gaseous ZrCl4(CO), name: carbonyltetrachlorozirconium by ωB97M-V//ωB97X-D3(BJ) => contribution of zirconium 4d atomic orbitals to the molecular orbital holding the excess electron in the relaxed anion 43 %, contribution of carbon 2p atomic orbitals to the molecular orbital holding the excess electron in the relaxed anion 22 %, contribution of chlorine 3p atomic orbitals to the molecular orbital holding the excess electron in the relaxed anion 14 %, contribution of oxygen 2p atomic orbitals to the molecular orbital holding the excess electron in the relaxed anion 13 %, fraction of the relaxed anion's excess-electron orbital outside the occupied free-atom shells 8 %, root-mean-square (RMS) radius of the orbital occupied by the extra electron in the geometry-optimized anion 1.9 angstrom
gaseous Zr(NEtMe)3, name: tris(ethylmethylamido)zirconium by ωB97M-V//ωB97X-D3(BJ) (remark: more diffuse functions might bind the anion more) => contribution of zirconium 4d atomic orbitals to the molecular orbital holding the excess electron in the relaxed anion 55 %, contribution of zirconium 5s atomic orbitals to the molecular orbital holding the excess electron in the relaxed anion 34 %, fraction of the relaxed anion's excess-electron orbital outside the occupied free-atom shells 6 %, root-mean-square (RMS) radius of the orbital occupied by the extra electron in the geometry-optimized anion 2.6 angstrom
gaseous Zr(SMe)4, name: tetrakis(methanethiolato)zirconium by ωB97M-V//ωB97X-D3(BJ) => contribution of zirconium 4d atomic orbitals to the molecular orbital holding the excess electron in the relaxed anion 80 %, contribution of sulfur 3p atomic orbitals to the molecular orbital holding the excess electron in the relaxed anion 4 %, fraction of the relaxed anion's excess-electron orbital outside the occupied free-atom shells 6 %, root-mean-square (RMS) radius of the orbital occupied by the extra electron in the geometry-optimized anion 1.9 angstrom
gaseous ZrCl2(NEt2), name: dichloro(diethylamido)zirconium by ωB97M-V//ωB97X-D3(BJ) => contribution of zirconium 4d atomic orbitals to the molecular orbital holding the excess electron in the relaxed anion 62 %, contribution of zirconium 5s atomic orbitals to the molecular orbital holding the excess electron in the relaxed anion 34 %, root-mean-square (RMS) radius of the orbital occupied by the extra electron in the geometry-optimized anion 2.0 angstrom
gaseous ZrCp(OH)3, name: (cyclopentadienyl)trihydroxozirconium by ωB97M-V//ωB97X-D3(BJ) (remark: the ion is at best metastable) => contribution of zirconium 4d atomic orbitals to the molecular orbital holding the excess electron in the relaxed anion 62 %, contribution of zirconium 5s atomic orbitals to the molecular orbital holding the excess electron in the relaxed anion 18 %, contribution of oxygen 2p atomic orbitals to the molecular orbital holding the excess electron in the relaxed anion 6 %, contribution of carbon 2p atomic orbitals to the molecular orbital holding the excess electron in the relaxed anion 6 %, fraction of the relaxed anion's excess-electron orbital outside the occupied free-atom shells 7 %, root-mean-square (RMS) radius of the orbital occupied by the extra electron in the geometry-optimized anion 1.9 angstrom
gaseous ZrCl3(NMe2), name: trichloro(dimethylamido)zirconium by ωB97M-V//ωB97X-D3(BJ) => contribution of zirconium 4d atomic orbitals to the molecular orbital holding the excess electron in the relaxed anion 74 %, contribution of chlorine 3p atomic orbitals to the molecular orbital holding the excess electron in the relaxed anion 10 %, contribution of zirconium 5s atomic orbitals to the molecular orbital holding the excess electron in the relaxed anion 8 %, fraction of the relaxed anion's excess-electron orbital outside the occupied free-atom shells 6 %, root-mean-square (RMS) radius of the orbital occupied by the extra electron in the geometry-optimized anion 1.7 angstrom
gaseous ZrF3(OH), name: trifluoro(hydroxo)zirconium by ωB97M-V//ωB97X-D3(BJ) => contribution of zirconium 4d atomic orbitals to the molecular orbital holding the excess electron in the relaxed anion 57 %, contribution of zirconium 5s atomic orbitals to the molecular orbital holding the excess electron in the relaxed anion 33 %, contribution of fluorine 2p atomic orbitals to the molecular orbital holding the excess electron in the relaxed anion 4 %, fraction of the relaxed anion's excess-electron orbital outside the occupied free-atom shells 5 %, root-mean-square (RMS) radius of the orbital occupied by the extra electron in the geometry-optimized anion 1.9 angstrom
gaseous ZrCl2I, name: dichloroiodozirconium by ωB97M-V//ωB97X-D3(BJ) (remark: a ground state's spin is unsure) => contribution of zirconium 4d atomic orbitals to the molecular orbital holding the excess electron in the relaxed anion 82 %, contribution of iodine 5p atomic orbitals to the molecular orbital holding the excess electron in the relaxed anion 9 %, fraction of the relaxed anion's excess-electron orbital outside the occupied free-atom shells 6 %, root-mean-square (RMS) radius of the orbital occupied by the extra electron in the geometry-optimized anion 1.6 angstrom